YSc₂Cu₆Al₃ (space group C2/m) by DFT (r2SCAN) → mean formation energy of a set of vacancies 1.48 eV
C14 Nb₂Ni₃Si by DFT (PBEsol) → mean formation energy of a set of vacancies 1.96 eV
Th₄PdAu (space group I422) by DFT (r2SCAN) → mean formation energy of a set of vacancies 1.91 eV
LuCo₂Si₂ (space group I4/mmm) by DFT (r2SCAN) → mean formation energy of a set of vacancies 2.37 eV
Mn₅Si (space group C2/m) by DFT (r2SCAN) → mean formation energy of a set of vacancies 1.64 eV
ZrAl2Si (space group I-4m2) by DFT (r2SCAN) → mean formation energy of a set of vacancies 0.77 eV
BaThCuZnSi2 (space group P21/m) by DFT (r2SCAN) → mean formation energy of a set of vacancies 1.91 eV
Zr₅TaNi₆ (space group Amm2) by DFT (r2SCAN) → mean formation energy of a set of vacancies 2.09 eV
MgZr₇Al₆ (space group P6̄m2) by DFT (r2SCAN) → mean formation energy of a set of vacancies 2.12 eV
Zr₂Si (space group I4/mcm) by DFT (r2SCAN) → mean formation energy of a set of vacancies 3.40 eV
Hf₃Si₂ (space group P4/mbm) by DFT (r2SCAN) → mean formation energy of a set of vacancies 2.69 eV
NbNi (space group R3̄m) by DFT (r2SCAN) → mean formation energy of a set of vacancies 1.70 eV
Y₅Sb₄ (space group Cmce) by DFT (r2SCAN) → mean formation energy of a set of vacancies 1.19 eV
Sc₃V₂Si₃ (space group P6₃/mcm) by DFT (r2SCAN) → mean formation energy of a set of vacancies 2.50 eV
Mg₂RhCu₃ (space group P6₃/mmc) by DFT (r2SCAN) → mean formation energy of a set of vacancies 1.19 eV
Ti₄Al₃Si (space group Pmma) by DFT (r2SCAN) → mean formation energy of a set of vacancies 1.33 eV